DFT results

Cu2O(100) with bridging OH at an areal density of 5.6/nm², standing in for copper's native oxide, reaction [C4H9S]* + Ru(tmm)(CO)3 → [C4H9S]Ru(tmm)(CO)2* + CO (Ru(tmm)(CO)3 = tricarbonyl(trimethylenemethane)ruthenium) at a full inhibitor layer of butanethiol (bound by BuSH + OH* → C4H9S* + H2O; 5.6 per nm²), 1.43 nm² cell, gas at 10 Pa; transition-state theory on optB88-vdW//r2SCAN+rVV10 (remark: not checked against measurements; from a constrained structure, not a true saddle; with estimated vibrations); Arrhenius Ea of the reaction from the adsorbed state at 250 °C: 6.46 eV; base-10 logarithm of the unimolecular rate constant from the adsorbed state in s⁻¹ at 250 °C: -49.3; log10 of the reaction probability per surface collision at 250 °C: -63.2
K + Pt system (two neutral atoms in free space), lowest electronic state found, classical scattering by the repulsive part of the potential, by centre-of-mass energy; scalar-relativistic MP2 (remark: not checked against measurements); transport cross-section σtr at E = 100 eV: 4.20 Å²; transport cross-section σtr at E = 300 eV: 2.68 Å²; transport cross-section σtr at E = 1000 eV: 1.50 Å²; transport cross-section σtr at E = 3000 eV: 0.782 Å²
a-InGaZnO (In:Ga:Zn = 2:1:1), Ga atom (bonded to 5 O at 1.80 to 2.14 Å), defect-free, quenched sample 2; r2SCAN with semicore states (remark: such values missed their lab check; a learned potential made the glass); C_Q (e²qQ/h) of ⁷¹Ga: 17.2 MHz
hydroxylated α-cristobalite SiO2(101) with 4.9 single silanols per nm², reaction O-SiH(NMe2)2* + H → O-Si(NMe2)2* + H2 (hydrogen abstraction by a radical; following O-H* + SiH(NMe2)3 → O-SiH(NMe2)2* + HNMe2; the grafted Si is bonded to one O of the surface), 1.63 nm² cell; transition-state theory on ωB97M-V//r2SCAN+rVV10 (remark: not checked against measurements); log10 of the rate in s⁻¹ per unoccupied site for gas-phase reactant at 1 Torr crossing the barrier at 100 °C: 3.3; log10 of the rate in s⁻¹ per unoccupied site for gas-phase reactant at 1 Torr crossing the barrier at 200 °C: 3.9; log10 of the rate in s⁻¹ per unoccupied site for gas-phase reactant at 1 Torr crossing the barrier at 300 °C: 4.3; log10 of the rate in s⁻¹ per unoccupied site for gas-phase reactant at 1 Torr crossing the barrier at 400 °C: 4.5
MoO2Cl2* → MoO2Cl* + Cl* on Mo(110) precovered with 7.1 CH3/nm², 1.12 nm² cell; rev-vdW-DF2 (remark: this method missed its lab check on clean surfaces' barriers; the layer rearranges into a higher form than its reference, and a lower one may exist); forward activation barrier from the adsorbed reactant: 0.26 eV; transition-state level on the energy profile, with the gas-phase reactant as zero: -2.54 eV; coverage-induced shift of the transition-state energy from its clean-surface value, both relative to the gas phase: 1.95 eV
SiClI(ads) → SiI(ads) + Cl(ads) on Si-terminated tetragonal MoSi2(112); optB88-vdW//rev-vdW-DF2 (remark: not checked against measurements; the surface itself rearranges); surface reaction energy ΔE, each adsorbate in its own cell: -0.23 eV
wurtzite-phase AlN (0001) layer between two grounded Si-terminated NiSi2 (111) contacts, 8 cation planes thick, fluorite-type NiSi2 strained to fit the film, abrupt single-domain model, planes counted from the interface that the polarization points away from; r2SCAN+rVV10 (remark: not checked against measurements; the electrode is strained by up to 5.8%; an electrode reconstructed); cation–anion polar displacement along the film normal in cation plane 7: 0.60 Å; cation–anion polar displacement along the film normal in cation plane 8: 0.62 Å
Si3N4/GaN (polar faces), Si atom (bonded to 4 N at 1.69 to 1.81 Å; 2.9 Å from the defect's centre; 3.2 Å into the amorphous Si3N4 from the interface at the N face (000-1) of GaN) at an N vacancy (charge +1; 5.5 Å into the amorphous Si3N4 from the interface at the Ga face (0001) of GaN) in a stack; PBEsol ΔSCF on HSE06 geometries (remark: atoms' shifts narrowly missed their lab check; one small model of the interface; the frozen core made Si's shifts 12% too large in test molecules); XPS binding-energy shift of Si 2p from the same atom's defect-free value: 0.63 eV; initial-state component of the Si 2p CLS vs. the same atom in the defect-free cell: 0.70 eV; ΔEB^final(Si 2p), screening term only, vs. the same atom without the defect: -0.07 eV
Pt(111) with one Pt atom 4.6 Å below the surface replaced by F; RPBE on rescaled rev-vdW-DF2 geometries (remark: the same calculation in rev-vdW-DF2 missed its lab check on pure metals); ΔE for host + HF(g) → host with F replacing one Pt + ½ H2(g) + Pt(s): 3.25 eV
clean distorted cubic TaN(100) surface with an adsorbed Mn_2 cluster, lowest form found, unreacted with the surface; PBEsol (remark: the same calculation in r2SCAN+rVV10 missed its lab check; rests on an intact structure that is metastable against reacting with the surface; a soft, vacancy-free slab, unlike the real crystal); Eb/n relative to isolated adatoms (positive = attractive): 0.46 eV; energy cost of splitting off one atom as an isolated adatom: 0.92 eV; average energy per atom needed to remove all atoms of the cluster from the surface to vacuum as free atoms: 2.99 eV
W, cadmium substitutional (Cd_W); PBEsol (remark: this method missed its lab check); change in defect formation energy at -1.5% volumetric strain under hydrostatic deformation: 72 meV; change in defect formation energy at +1.5% volumetric strain under hydrostatic deformation: -76 meV; strain-induced change in formation energy, (110) biaxial strain of -2%: 100 meV; strain-induced change in formation energy, (110) biaxial strain of +2%: -135 meV; ΔEf at -1% strain under uniaxial stress along [100]: 14 meV; ΔEf at +1% strain under uniaxial stress along [100]: -30 meV
exit-channel complex of the gas-phase MoO2Br2 + Al(CH3)3 → MoO2(CH3)Br + Al(CH3)2Br ligand exchange, singlet; ωB97X-D3(BJ); entropy with respect to the infinitely separated reactants (298 K, 1 bar): -177.5 J/(mol K); O–Al bond length (additional bond between the reactants): 1.89 Å; Mayer bond order of the additional O–Al bond between the two reactants: 0.57; Hirshfeld charge of the first reactant fragment: -0.02 e
β-Si3N4(0001) slab with 6.0 NH2 and 6.0 NH surface sites per nm², reaction N-H* + AlMe2(OiPr) → N-AlMe2* + iPrOH (first ligand exchange), 1.50 nm² cell; r2SCAN+rVV10; zero-point energy correction to the activation barrier from the adsorbed state: -0.09 eV; zero-point energy correction to the transition-state energy relative to the separated reactants: -0.05 eV; zero-point energy correction to the adsorption energy before reaction: 0.03 eV; ZPE correction to the reaction energy from separated reactants to separated products: 0.00 eV
loss of I⁻ from SiF3I on gas-phase electron attachment to leave neutral SiF3; PBE0-D3(BJ)//ωB97X-D3(BJ) (remark: not checked against measurements); thermochemical reaction threshold ΔE(0 K): 0.37 eV
gas-phase reaction Se(iPr)2 → SeH(iPr) + propene; ωB97M-V//PBE0-D3(BJ) in PySCF (remark: not checked against measurements); ΔH_298K for the reaction: 88.3 kJ mol⁻¹
the gas-phase reaction AlMe2(OAc) → AlMe2 + OAc; a collision-limit estimate on PBE0-D3(BJ) (remark: not checked against measurements); log10 of the upper-bound first-order rate constant (s⁻¹) in the high-pressure limit at 200 °C: -41.6; log10 of the upper-bound first-order rate constant (s⁻¹) in the high-pressure limit at 300 °C: -31.0; log10 of the upper-bound first-order rate constant (s⁻¹) in the high-pressure limit at 400 °C: -23.4
Cr(CO)6 on the 2×1 Si(100) surface, each dimer half OH- and half H-terminated, with the OH ends all on one side of the row, coverage 0.85 per nm², intact; r2SCAN+rVV10 (remark: not checked against measurements; the clean slab may have lower forms); adsorption energy, defined as E(adsorbate/surface) − E(surface) − E(free adsorbate): -0.51 eV
reaction Ir(acac)* → Ir(CH3C(O)CC(CH3)O)* + H* on Ir(111), acac: acetylacetonate; rev-vdW-DF2; d(C–H) at the transition state for the bond being cleaved: 1.50 Å; rigid-slab imaginary frequency at the first-order saddle point, given as a positive number: 804 cm-1; Q_ads^TS (Bader, net): -0.28 e; ΔZPE‡ (forward): -0.15 eV
Si28B6P4O75 model of BPSG with three B and two P for every 14 Si, reaction B-O + HCl → B-Cl + H-O of one molecule with one B-O bond, at one 1.35 Å bond picked for a low product, with the attacked B bonded to 3 O, and the leaving O to 1 B and 1 Si at an angle of 134° to the bond; r2SCAN on r2SCAN+rVV10 geometries (remark: the same calculation in r2SCAN+rVV10 missed its lab check on reaction energies; the glass is a bond-switching model; the attacked bond doesn't fully break); ΔrE relative to the infinitely separated molecule and glass, negative if exoergic: -0.21 eV
the reaction Ti(N(CH3)2)2CpN* + H* → Ti(N(CH3)2)CpN* + HN(CH3)2* on N/Ti-terminated TiN(100); optB88-vdW//rev-vdW-DF2 (remark: the same calculation in rev-vdW-DF2 missed its lab check); barrier height from the separately adsorbed reactants: 1.02 eV
YAG (Y3Al5O12) in Ia-3d, Ni on Al's site, on the 16a site with 6 O neighbours at a mean 1.92 Å; HSE06 (remark: less sure for a partly filled d or f shell; the host's gap may be too narrow; this method missed its lab check); (+/0) CTL above the VBM: 1.48 eV; (+/0) CTL below the CBM: 4.81 eV; (0/−) CTL above the VBM: 2.10 eV; (0/−) CTL below the CBM: 4.20 eV
aqueous cleavage of the Si-C bond of Si(OH)3-CH2OH (a cluster model of a low-k film, as made or after a plasma) by OH⁻, 3 further explicit waters, etchant at 1 mol/L, associative path; LC-ωPBE-D3(BJ)/SMD//B3LYP-D4 (remark: this method missed its lab check); activation free energy at 25 °C (largest rise from the reactants or any earlier minimum): 121.3 kJ mol⁻¹; log10 of the pseudo-first-order Eyring rate constant per bond in s⁻¹ at 25 °C and 1 mol/L etchant: -8.5
CH on Rh(111) with 4.0 preadsorbed N atoms per nm², 1.01 nm² cell; rev-vdW-DF2; net adsorbate charge (Bader partitioning of the electron density): -0.24 e; work-function difference between the surface with and without the adsorbate: -0.18 eV; maximum harmonic vibrational wavenumber of the adsorbate: 2992 cm-1
fluorine substituting for oxygen in amorphous gallium zinc oxide with Ga:Zn = 2:1, at an O site originally bonded to Zn at 1.93 Å, Ga at 1.93 Å, Ga at 1.95 Å, Zn at 2.08 Å, Fermi level at the conduction band minimum, against ½F2 and ½O2; DD-PBE0 (remark: a learned potential made the glass; not checked against measurements; one site in one model; may include the glass's own relaxation); energy required to form the defect in charge state +1: 0.44 eV; energy required to form the defect in charge state -1: -0.33 eV
clean (110) surface of copper, etch step CH3Cl(g) → CH3 (on 2 Cu) + Cl (on 2 Cu) (CH3Cl breaking its C-Cl bond), 1.08 nm² cell; transition-state theory on r2SCAN+rVV10 (remark: not checked against measurements; a structure isn't fully relaxed); base-10 logarithm of the forward rate per unoccupied site in s⁻¹, from the gas at 1 Torr, 25 °C: 2.0; base-10 logarithm of the forward rate per unoccupied site in s⁻¹, from the gas at 1 Torr, 250 °C: 2.3; base-10 logarithm of the forward rate per unoccupied site in s⁻¹, from the gas at 1 Torr, 600 °C: 2.7; log10 of the rate constant (s⁻¹) from the adsorbed state at 25 °C: 2.6; log10 of the rate constant (s⁻¹) from the adsorbed state at 250 °C: 6.9; log10 of the rate constant (s⁻¹) from the adsorbed state at 600 °C: 9.2
inward diffusion of O at the Al-terminated Al3Ti(110) surface, 1.4 O atoms/nm², from its most stable site up to 2.15 Å deep to that 2.15 to 5 Å deep; RPBE + harmonic transition-state theory on rescaled rev-vdW-DF2 geometries and vibrations (remark: not checked against measurements); log₁₀(k/s⁻¹) at 200 °C: 8.6; log₁₀(k/s⁻¹) at 300 °C: 9.3; log₁₀(k/s⁻¹) at 400 °C: 9.8
a-InGaZnO (In:Ga:Zn = 4:2:3), Ga atom (neighbours O at 1.83, 1.84 and 1.87 Å; H at 1.64 Å; nearest metal Ga at 3.18 Å; 1.64 Å from the defect) at an O vacancy holding one H (charge +1; as H on metal; the missing O was bonded to 2 In and 2 Ga; nearest metals Ga at 1.8 Å, Ga at 2.1 Å, In at 2.5 Å, In at 2.5 Å and Zn at 3.2 Å); r²SCAN (remark: such values missed their lab check; a learned potential made the glass); C_Q (e²qQ/h) of ⁷¹Ga: 22.0 MHz; quadrupole asymmetry parameter η: 0.45
fifth transition state in the aqueous cleavage of the Si-O bond of SiF3-OSiF3 (a cluster model of SiO2) by HF2⁻, 3 further explicit waters, etchant at 1 mol/L, associative path; at this point: Si-O breaks and H transfer; B3LYP-D4/C-PCM; interatomic distance r(Si-O) for the bond to the departing group: 3.039 Å; imag. freq. (abs. value): 53 cm-1
F + Cl system (two neutral atoms in free space), lowest electronic state found, spin-unrestricted; scalar-relativistic r2SCAN (remark: spin-contaminated, so the true ground state's may differ); number of spin-up minus spin-down electrons with the atoms 0.4 Å apart: 0.00; number of spin-up minus spin-down electrons with the atoms 0.45 Å apart: 0.00
process AsFCl(g) + e⁻ → AsF(g) + Cl⁺(g) + 2e⁻; B2GP-PLYP-D3(BJ)//ωB97X-D3(BJ) (remark: not checked against measurements); thermochemical reaction threshold ΔE(0 K): 16.12 eV
amorphous InGaZnO4 (cooled at 270 K/ps), O atom (bonded to 2 Ga and 2 Zn; 3.85 Å from the defect) at interstitial H (charge +1; as a hydroxyl; nearest metals Ga at 2.3 Å, Zn at 2.5 Å, Zn at 2.6 Å, Ga at 2.6 Å and Zn at 2.8 Å); LAK on r2SCAN geometries (remark: such values missed their lab check; a learned potential made the glass; includes a lasting rearrangement of the glass); ¹⁷O quadrupole coupling C_Q (eQV_zz/h): -1.88 MHz
isolated slab with 8 metal-atom layers built from bulk P21/c HfO2 in the (-111) orientation, bare; one-shot HSE06 on r2SCAN+rVV10 orbitals and geometries (remark: not checked against measurements); surface energy (mean of both faces): 1.13 J/m²; ΔE vs. bulk monoclinic (P21/c): 191.8 meV per cation